With r2SCAN+D3(BJ), we obtain for sulfur-site phosphorus (P<sub>S</sub>) (site 1 of 5) in Cu<sub>2</sub>Ba<sub>3</sub>Cs<sub>2</sub>Sb<sub>2</sub>S<sub>10</sub> (P-1, #2) (1 in 20) a net spin moment of the cell of 1 μB and a largest spin moment on one atom of 0.222 μB.
With rev-vdW-DF2, we obtain for a neutral antimony-on-cadmium antisite defect (Sb<sub>Cd</sub>) in Ca<sub>2</sub>CdSbBi (Cmc2<sub>1</sub>, #36) (30-atom cell, from the pure elements) a defect formation energy of 1.39 eV.
Calculations on palladium-site cadmium (Cd<sub>Pd</sub>) in L12 Pd<sub>3</sub>Ti (1 in 24) with LDA (remark: doubtful: it includes the strain energy of another functional's geometry) yield a substitution energy of 1.67 eV.
Calculations on As substituting for Si (site 2 of 2) in Ca2AgSi3 (Fmmm) (1 in 12) with LDA yield a density of states within about 0.4 eV of the Fermi level of 0.266 states/eV per atom.
With HISS+SOC, we obtain for the (100) surface of Ba4PBiO (I4mm) (5.1 Å film) a theoretical band gap of 0.78 eV.
With MS-B86bl, we obtain for a neutral vacant magnesium site (Va<sub>Mg</sub>) in In<sub>3</sub>Pd<sub>4</sub>Mg (I4/mmm, #139) (32-atom cell) a density of states within about 0.4 eV of the Fermi level of 0.377 states/eV per atom.
Calculations on GaAg<sub>8</sub>(100) (I4/mmm, #139) (8.5 Å film) with PBEsol yield a work function of 4.38 eV.
With r2SCAN, we obtain for a neutral Rh-on-Ti antisite in TiRhCo4 (F-43m) (24-atom cell, from the pure elements) (remark: doubtful) a defect formation energy of 1.07 eV.
With HSE06, we obtain for NiLi<sub>2</sub>O<sub>3</sub>(010) (C2/m, #12) (8.4 Å film) (remark: doubtful: differences from other cells or methods may come from unequal k-meshes, smearings or other settings) a theoretical band gap of 1.25 eV.
Calculations on silver-site vanadium in chalcopyrite silver aluminum diselenide (10% V) with PBEsol yield a net spin moment of the cell of 3.926 μB and a largest spin moment on one atom of 2.776 μB.
With r2SCAN, we obtain for SnPd(11-20) (P6<sub>3</sub>/mmc, #194) (4.1 Å film) a work function of 4.70 eV.
With HSE06, we obtain for a neutral aluminum-on-yttrium antisite defect (Al<sub>Y</sub>) (12-fold site) in Al<sub>9</sub>Co<sub>2</sub>Y<sub>3</sub> (C2/m, #12) (28-atom cell, from the pure elements) (remark: doubtful: it includes the strain energy of another functional's geometry) a defect formation energy of 2.83 eV.
With PET-OMat-S (machine-learned potential), we obtain for Pt<sub>4</sub>Co<sub>3</sub>Mn<sub>2</sub>Fe (Amm2, #38) a highest zone-centre vibration of the computed cell of 286.0 cm⁻¹.
With HSE06, we obtain for pyrite-type lithium superoxide(001) (9.6 Å film) a theoretical smallest direct gap of 1.839 eV.
Calculations on the (100) surface of Ga3PAs2 (C2) (17.8 Å film) with r2SCAN yield a surface energy of 0.81 J/m².
Calculations on the (11-20) surface of In2Al2P3As (P3m1) (10.1 Å film) with r2SCAN+D3(BJ)-ATM (remark: doubtful: it includes the strain energy of another functional's geometry) yield a surface energy of 0.81 J/m².
With HSE06, we obtain for a neutral vacant sulfur site (Va<sub>S</sub>) (site 8 of 8) in Zn<sub>3</sub>Cd<sub>4</sub>MgS<sub>8</sub> (Cm, #8) (32-atom cell) a mean outward shift of the defect site's first shell of neighbours of -0.098 Å and a largest shift of a host atom of 0.693 Å.
With r2SCAN, we obtain for Sr substituting for Ca in CaPtAl (P4/nmm) (1 in 8) a density of states within about 0.4 eV of the Fermi level of 0.491 states/eV per atom.
With r2SCAN, we obtain for Ca2H3F (Pmc21) an energy of formation of -1.54 eV per atom.
Calculations on PdLa<sub>3</sub>Ge<sub>3</sub>(100) (Imm2, #44) (10.6 Å film) with PET-OMat-S (machine-learned potential) yield a surface energy of 0.86 J/m².
With PBEsol+U, we obtain for selenium-site iodine (I<sub>Se</sub>) (site 2 of 3) in CuY<sub>3</sub>SiSe<sub>7</sub> (P6<sub>3</sub>, #173) (1 in 14) (remark: doubtful) a net spin moment of the cell of 0.373 μB and a largest spin moment on one atom of 0.072 μB.
With HSE06, we obtain for Co<sub>5</sub>Ta(100) (Cmmm, #65) (5.3 Å film) a net moment of 1.34 μB per atom.
With HSE06+D3, we obtain for a two-dimensional structure of RhPoBr (C2/m, #12) (1 layer) an ionization potential of 5.89 eV.
Calculations on a (110) film of HfTiMoNi (about 9 Å thick, with Fe for the outermost Ni) with PBEsol yield a theoretical band gap of 0.00 eV.